DFT results

Task: estimate the PET-OMat-S (machine-learned potential) result for Hg8SeS4Te3 (Cmm2, no. 35) (remark: without LO-TO splitting).
Answer: highest phonon wavenumber at q = 0 (without LO–TO splitting) 226 cm⁻¹

Q: What does SevenNet-l3i5 (machine-learned potential) give for Y2PtZn (P4/mmm, no. 123)?
A: The average volume per atom is 22.4 Å³/atom.

Q: What does DFT (PBEsol) give for epsilon-iron monosilicide?
A: The average volume per atom is 10.7 Å³/atom.

Task: estimate the CHGNet 0.3.0 (machine-learned potential) result for IrCoCu4Al6 (P2/m, no. 10) (under 4 GPa pressure).
Answer: average volume per atom 13.5 Å³/atom

Task: estimate the DFT (PBE) result for Cr8Mn4Ge3Si (R-3m).
Answer: a 4.157 angstrom and cell length c 40.73 angstrom

Q: What does DFT (PBE) give for HfMoN2 (P-3m1, no. 164) (under biaxial strain of -3% in the (10-10) plane, other dimensions fixed)?
A: The electronic density of states near the Fermi level (within about 0.2 eV) is 0.285 states/eV per atom, the energy relative to the unstrained structure is 50.51 meV/atom and the mean in-plane normal stress in the tension-positive convention is -25.96 GPa.

Q: What does DFT (PBEsol) give for Ge13Si (R3m) (-1.5% biaxial strain in the (10-10) plane)?
A: The average volume per atom is 22.1 Å³/atom.

Task: estimate the revPBE result for hafnium(IV) carbide (P63mc, no. 186) ((0001) biaxial strain, ε = -1.5%).
Answer: average volume per atom 16.0 Å³/atom